{"compound": "the gas-phase ligand exchange SiH(OCH3)3 + SiH4 → SiH2(OCH3)2 + SiH3OCH3", "method": "transition-state theory with Eckart tunneling on ωB97M-V//ωB97X-D3(BJ)", "remark": "not checked against measurements; part of the path wasn't followed, so the barrier may be higher", "log10 of the per-collision reaction probability at 100 °C in the high-pressure limit": -20.3, "log10 of the per-collision reaction probability at 200 °C in the high-pressure limit": -17.1, "log10 of the per-collision reaction probability at 300 °C in the high-pressure limit": -14.9, "log10 of the per-collision reaction probability at 400 °C in the high-pressure limit": -13.4}
{"compound": "gas-phase reaction Ru(tmm)(CO)2 + C6H5OH → RuH(OC6H5)(tmm)(CO)2", "system": "second reactant: a molecular model of a phenolic hydroxyl; surface modeled: an oxidised carbon mask, or a resist; tmm: trimethylenemethane", "method": "PBE0-D3(BJ)//ωB97X-D3(BJ)", "remark": "not checked against measurements; a species has a lower, rearranged form; a species is a high-lying triplet, not what would really form", "ΔH_rxn at 298 K [kJ mol⁻¹]": 127.2}
{"compound": "C-doped BAs (F-43m, 5.7×10²⁰ cm⁻³, 1.56% of As sites substituted)", "system": "periodic neutral impurities, r2SCAN lattice of the undoped host, spin-orbit coupling neglected", "method": "TASK on r²SCAN geometries", "remark": "the same calculation in HSE06 missed its lab check", "calculated host band gap change from the same number of free holes alone (jellium countercharge, no dopant atoms) [eV]": 0.010, "hole optical mass in the jellium-doped pure host at equal carrier density [m_0]": 0.292, "unscreened plasma energy Ep of the host crystal with the same hole density compensated by jellium instead of dopant ions [eV]": 1.64}
{"compound": "4H-SiC", "system": "gold interstitial (Au_{i}), 4H polytype, charge 0, spin 1/2, about C1 symmetry, nucleus: Au with 3 C at 1.98 to 2.41 Å and 4 Si at 2.15 to 2.58 Å, part of the defect, 2.15 Å from the atom with the most spin", "method": "DD-PBE0 on HSE06 geometries", "remark": "transition-metal guests' couplings missed their lab check; this charge is never the stable one", "isotropic HFCC of gold-197 [MHz]": 0.43, "¹⁹⁷Au hyperfine anisotropy parameter (A∥ − a_iso)/2 [MHz]": 1.68}
{"compound": "low-cristobalite SiO2 (101) facet terminated by single silanols at 4.9/nm²", "system": "C atom (in C9H17HfN2O3; bonded to H and 2 C; C-C 1.34 to 1.48 Å) of the adsorbed product of the step O-Hf(C5H5)(NMe2)2* + O3 → O-Hf(NMe2)2(C5H5O3)* (earlier: HfCp(NMe2)3 binds at O-H and loses NMe2 as HNMe2), adsorbed at a surface density of 0.61 × 10¹⁴ per cm²", "method": "r²SCAN ΔSCF on r²SCAN+rVV10 geometries", "remark": "not checked against measurements; the product may have lower forms", "C 1s binding energy shift relative to C bonded to H, 2 C and Hf in gas-phase HfCp(NMe2)3 [eV]": 0.10}
{"compound": "added Ir atom in a-GeSe2", "system": "ground-state site in each structural model, averaged over models", "method": "r²SCAN+rVV10 on r²SCAN geometries", "remark": "not checked against measurements; a learned potential made the glass; the guest binds to a flaw of the glass in some cells; inside a band", "ε(+/2+) − Ev [eV]": -0.47}
{"compound": "bare (110)-oriented InP substrate", "system": "etch step HF(g) → F (on 1 In) + H (on 1 P) (HF splitting its H-F bond, starting over In and P), 1.47 nm² slab model", "method": "r²SCAN+rVV10", "remark": "charges from the smooth valence density", "overall Bader (AIM) charge on the atoms of gas-phase origin at the TS geometry [e]": -0.45, "total Bader charge of the gas-derived atoms in the adsorbed product state [e]": -1.14}
{"compound": "CH3C(CH3)NCHCHN_ads → CH3C(CH2)NCHCHN_ads + H_ads on aluminum-terminated NiAl(100)", "method": "rev-vdW-DF2", "breaking C-H bond distance at the TS [Å]": 1.60, "ν‡ (magnitude of the imaginary frequency, fixed slab) [1/cm]": 912, "total net Bader charge of the adsorbed species in the TS geometry [e]": -2.68, "zero-point energy contribution to the forward activation barrier [eV]": -0.17}
{"compound": "polar orthorhombic (Pca21) HfO2 with Gd on 12.5% of the cation sites and compensating vacancies on 3.12% of the O sites", "system": "(111) film at 0% biaxial strain, one quasi-random Hf28Gd4O62 cell, uniform polarization reversal through the tetragonal structure", "method": "DFT (PBEsol)", "remark": "the same calculation in r2SCAN+rVV10 missed its lab check; the tetragonal structure is distorted; real films switch at far lower fields", "intrinsic switching field from the maximum slope of the energy path, forward [MV/cm]": 14.1, "intrinsic switching field from the maximum slope of the energy path, backward [MV/cm]": 7.9}
{"compound": "gas-phase reaction SiH2Cl2 + PH3 → PH2SiHCl2 + H2", "method": "ωB97X-D3(BJ)", "molar reaction entropy ΔrS at T = 298 K and p = 1 bar [J/(mol K)]": -23.7, "ZPE correction to ΔH_rxn [kJ mol⁻¹]": -11.1}
{"compound": "amorphous mixed oxide of indium, gallium and zinc in the atomic proportions 1:3:6", "system": "O atom (bonded to 2 In and 1 Ga; 1.69 Å from the defect) at interstitial H (charge -1; as a hydroxyl; nearest metals Ga at 2.5 Å, Zn at 2.7 Å, Ga at 2.8 Å, Zn at 2.9 Å and In at 2.9 Å)", "method": "DFT (r2SCAN)", "remark": "not checked against measurements; a learned potential made the glass; metals trap two of the electrons, and in HSE06 such forms are almost never as stable as charge +1; includes a lasting rearrangement of the glass; without the cell's charged background, about 0.2 eV higher per unit of positive charge; with the core hole its sign may differ", "initial-state chemical shift of the O 1s binding energy from its mean in the defect-free film [eV]": -0.55, "ΔEB(O 1s, initial state) with respect to the same site in the defect-free cell [eV]": -0.03}
{"compound": "gaseous GeMeEt", "system": "name: ethyl(methyl)germanium", "method": "binary-encounter-Bethe (BEB) theory on G0W0 levels//ωB97X-D3(BJ)", "remark": "not checked against measurements", "electron ionization (EI) cross-section peak energy [eV]": 64}